interface between a-In<sub>0.5</sub>Ta<sub>0.5</sub>O<sub>1.71</sub>N<sub>0.19</sub> and 4H-SiC by DFT-r2SCAN (remark: a learned potential made the glass) => dielectric layer mass density 7.235 g/cm^3
AlGaAs<sub>2</sub>(100) [zincblende (110)] on top of CaCrO<sub>4</sub>(101) by r2SCAN+rVV10 with HSE06 band edges => valence-band offset (AlGaAs<sub>2</sub> minus CaCrO<sub>4</sub>) 3.24 eV, conduction-band offset (AlGaAs<sub>2</sub> minus CaCrO<sub>4</sub>) 1.43 eV
interface between PdPb<sub>2</sub> and AlGaN<sub>2</sub>(0001) by DFT-r2SCAN => γ<sub>int</sub> 1.50 J/m^2
R-3c Ga2O3(01-12) on P2/c InTaO4(010) by r2SCAN+rVV10 => ideal work of separation (W<sub>sep</sub>) 2.03 J/m^2, shortest film–substrate distance 1.99 Å, interface dipole potential step ΔV 0.84 eV